Calculated properties

| Compound | Symmetry | System | Functional | Remark | Result |
|---|---|---|---|---|---|
| peroxide O-O dimer (self-trapped holes, defect charge +2) in amorphous In-Ga-O (2:1 In:Ga) | - | - | HISS | a learned potential made the glass; not checked against measurements, and a related check on crystals missed | std. dev. of the (+2/0) CTL over VBM sites 0.11 eV; standard deviation among valence-band-edge sites of the +2/0 charge-state transition level referenced to the valence band maximum 0.06 eV |
| GaF3(s) | R-3c | etch reaction GaF3(s) + 3 HCl(g) → GaCl3(g) + 3 HF(g) | ωB97M-V//r2SCAN+rVV10 | only r2SCAN+rVV10 has a lab check's verdict | overall energy of reaction per atom etched 1.57 eV |
| InGaZnO4 | #10 | Rh_Ga, Ga and Zn ordered in rows, charge +2, atom: O with 1 Rh at 1.82 Å and 2 Zn at 2.07 to 2.08 Å, 1.8 Å from the defect | DFT-r2SCAN | - | net Bader charge on O in the ground state -0.95 e |
| Al-site Cl at the coincidence interface of Al3Sc(111) on O-terminated α-quartz SiO2(0001) | - | solute in place of Al, 1.1 Å away from the interface plane, areal density one solute per 0.87 nm², 3:4 cell matching, rotation angle 30°, SiO2 in-plane strains of 1.7% and 1.7% | DFT-r2SCAN | not checked against measurements; an idealized interface, with no sites tried inside the SiO2; the partner has distorted; a lower structure may exist; the solute relaxes over 1 Å off that site | energy of the segregated solute minus that of the solute on a substitutional site in bulk Al3Sc -2.57 eV |
| β-Si3N4 | P63/m | vacancy of Si, charge 0, spin 1, about Cs symmetry, nucleus: Si with 4 N at 1.73 to 1.74 Å, 4.38 Å from the atom with the most spin, mean of 2 alike | DD-PBE0 on HSE06 geometries | - | atomic spin population (Voronoi partitioning) 0.002 electrons |
| gaseous Te(NH2)2 | - | name: diamidotellurium | ωB97X-D3(BJ) | - | Te–N distance (center to ligand) 1.999 Å; ∠N–Te–N 106 deg |
| gas-phase dissociative electron attachment e⁻ + NiF(acac) → NiF⁻ + acac | - | acac: acetylacetonato | B2GP-PLYP-D3(BJ)//ωB97X-D3(BJ) | not checked against measurements; a ground state's spin is unsure | thermochemical threshold at 0 K 3.06 eV |
| clean Ir(111) | - | surface Ir atom (bonded to 9 Ir, and to F of the adsorbate; level with the adsorbate-free surface's top heavy atom; one of 2 alike) beside the adsorbed product of the step WF5* → WF4* + F* (earlier: WF6 dissociates at its bond to F), adsorbate coverage of 0.98 per nm² | r2SCAN on r2SCAN+rVV10 geometries | the product may have lower forms | net Bader charge of the iridium atom in the ground state 0.32 e; final-state Bader charge of Ir, including the core-hole charge 0.13 e |
| SiH2(CH3)2/Ni(111) | - | - | optB88-vdW//rev-vdW-DF2 | the same calculation in rev-vdW-DF2 missed its lab check on binding energies; some starts fell apart, so it may be short-lived | harmonic ΔG_ads at 200 °C, 10 Pa 0.66 eV; harmonic ΔG_ads at 300 °C, 10 Pa 0.87 eV; harmonic ΔG_ads at 400 °C, 10 Pa 1.08 eV |
| SiF2CH3 adsorbed on Si-terminated NbSi2(10-12) | - | - | rev-vdW-DF2 | - | q_ads (Bader) -0.11 e; ΔWF on adsorption, 1.53 nm² per adsorbate -0.14 eV; ω_max of the adsorbate (harmonic) 3032 cm^-1 |
| gaseous RhCp(chd) | - | name: (1,3-cyclohexadiene)(cyclopentadienyl)rhodium | r2SCAN-D4//ωB97X-D3(BJ) | not checked against measurements; the ion is at best metastable | adiabatic electron affinity (anion optimises to a rearranged structure) -0.26 eV; anion VDE (rearranged anion structure) 1.46 eV |
| amorphous indium gallium zinc oxide with an atomic ratio of In:Ga:Zn = 1:1:4 | - | O atom (bonded to 4 Zn; 3.23 Å from the defect) at an O vacancy (charge 0; the missing O was bonded to 4 Zn; nearest metals Zn at 1.5 Å, Zn at 1.8 Å, Zn at 1.9 Å, Zn at 3.2 Å and Zn at 3.3 Å) | DFT-r2SCAN | such values missed their lab check; a learned potential made the glass | C_Q (e²qQ/h) of ¹⁷O -1.85 MHz; quadrupolar asymmetry 0.77 |
| α-cristobalite SiO2(101) with 2.4 OSiMe3 and 2.4 OH per nm² | - | C atom (in C5H2F6O2; bonded to 2 C and O) of reacted hexafluoroacetylacetone (enol) (turned into C6H5F6O2 (with CH3 from the slab, on Si)), coverage 0.61 per nm² | PBEsol ΔSCF on r2SCAN+rVV10 geometries | not checked against measurements; one of several forms of this termination; other products may be lower | C 1s core-level shift (CLS) with respect to the C atom of the free Hhfac molecule that is bonded to O and 2 C and lies 1.23, 1.43 and 1.54 Å from its heavy neighbours -2.62 eV |
| Pca2_1 HfO2 with 12.5 cat.% Al filling consecutive cation layers one by one along the a axis and compensating V_O on 3.12% of O sites | - | unclamped Hf28Al4O62 supercell, homogeneous polarization inversion via centrosymmetric Pbcm, O shifting across the cation planes | DFT (LDA) | not checked against measurements | switching barrier E_b 176.5 meV per formula unit; energy of the switched state relative to the initial state, with the dopant sites unchanged 40.7 meV per formula unit; P_s along c (ΔP/2) 81.5 μC/cm² |
| amorphous indium gallium zinc oxide with an atomic ratio of In:Ga:Zn = 3:1:1 | - | O atom (bonded to 2 In and 2 Zn; 3.37 Å from the defect) at interstitial H (charge +1; as a hydroxyl; nearest metals In at 2.4 Å, In at 2.8 Å, Zn at 2.8 Å, In at 2.8 Å and In at 2.9 Å) | DFT-r2SCAN | such values missed their lab check; a learned potential made the glass | C_Q (e²qQ/h) of ¹⁷O -3.33 MHz; quadrupolar asymmetry 0.69 |
| a 6-atom Mn cluster on bare TiN(100) | - | unreacted with the surface | RPBE | the same calculation in r2SCAN+rVV10 missed its lab check | energy of the heaped or upright form less the flat-lying form -0.42 eV |
| aqueous HF2⁻ etch step that breaks the In-N bond of [In(OH)3-NH2]⁻ (model cluster for InN in caustic solution) | - | 3 additional explicit H₂O, etchant at 1 mol L⁻¹, path starting with binding of the new group at the metal center | PBE0-D3(BJ)/SMD//B3LYP-D4 | this method missed its lab check; continuum solvation is poor at so high a charge; includes the metal's uptake of water; the metal may hold too few waters | Gibbs free energy of the product complex relative to the separated reactants at 25 °C -51.2 kJ/mol |
| single gas-phase pair of neutral He and Os atoms | - | lowest-energy electronic solution found, head-on encounter, energy as E_CM | scalar-relativistic Hartree-Fock | not checked against measurements; lacks spin-orbit coupling, which matters here | turning-point distance for a collision energy of 1 eV 2.002 Å; turning-point distance for a collision energy of 3 eV 1.520 Å; turning-point distance for a collision energy of 10 eV 1.151 Å; turning-point distance for a collision energy of 30 eV 0.911 Å; turning-point distance for a collision energy of 100 eV 0.667 Å |
| single Rh adatom on the Rh(100) surface | - | - | r2SCAN+rVV10 | this method missed its lab check on metal adatoms; the program warned about an electronic state | atomic adsorption energy with respect to the isolated atom (negative means binding) -4.967 eV |
| amorphous HfO2 with 6.7 OH per nm² | - | reaction O-[C4H12NSi]* + Hf(MeCp)2Me2 → O-Hf(MeCp)2Me* + [C4H12NSi]Me (Hf(MeCp)2Me2 = dimethylbis(methylcyclopentadienyl)hafnium) at a full inhibitor layer of bis(dimethylamino)dimethylsilane (bound by SiMe2(NMe2)2 + H* → SiC4H12N* + C2H7N; 1.7 per nm²), less one molecule per cell,, 1.19 nm² cell | rev-vdW-DF2//r2SCAN+rVV10 | not checked against measurements; one patch of a glass that a learned potential made; other bonds change too | ΔE_rxn (separated reactants → adsorbed products) -1.21 eV; reaction energy between isolated reactants and isolated products -0.18 eV |
| V3B2 | #127 | r2SCAN-relaxed structure | LAK + Boltzmann transport with a constant mean free path | the same calculation in r2SCAN missed its lab check | low-field ordinary Hall constant at 295 K for a field applied along the a direction (positive if hole-like) 2.69 ×10⁻¹⁰ m³/C; ordinary Hall resistivity per unit field ρ_H/B at 295 K for weak B along c (negative for electron-like conduction) 3.12 ×10⁻¹⁰ m³/C; ordinary R_H at 295 K (low-field limit, directional average, negative if electron-like) 2.83 ×10⁻¹⁰ m³/C |
| GaN | - | O_N–V_Ga center, charge +1, spin 3/2, about Cs symmetry, nucleus: Ga with 4 N at 1.93 to 1.94 Å, 1.93 Å from the atom with the most spin, mean of 2 alike, the lower in isotropic coupling's size of 2 such | DD-PBE0 on HSE06 geometries | a state with opposed spins is lower; the ground state is unsure; the isotropic part lacks core polarization | ⁶⁹Ga isotropic hyperfine coupling -34.1 MHz; ⁶⁹Ga anisotropic hyperfine parameter b (A∥ = a + 2b) -0.41 MHz |
| La-substituted polar orthorhombic HfO2 with La on 6.25% of cation sites, having compensating vacancies on 1.56% and uncompensated vacancies on 1.56% of its O sites | - | stress-free, Hf30La2O62 SQS supercell, one configuration | DFT-HSE06 | not checked against measurements | calculated band gap (counting any defect levels) 1.30 eV |
| ZrO2 | #137 | Ag_i | DFT-r2SCAN | this charge state isn't settled | nearest-neighbor Ag-O distance (charge state +4) 2.09 Å |